DFT results

an O vacancy with added H and F near the interface of amorphous Al2O3 on amorphous InGaZnO4 (1.2 Å into the amorphous Al2O3 from interface 1) was studied in r²SCAN (remark: one site in one model; includes a wider rearrangement of the stack; a lower structure may be missing; not checked against measurements), where its defect passivation energy versus isolated H2 and F2 molecules, negative if exothermic, E_F at mid-gap of amorphous InGaZnO4 equals -4.16 eV and its passivation reaction energy (negative if exothermic) from HF (Fermi level at mid-gap of amorphous InGaZnO4) equals -1.34 eV.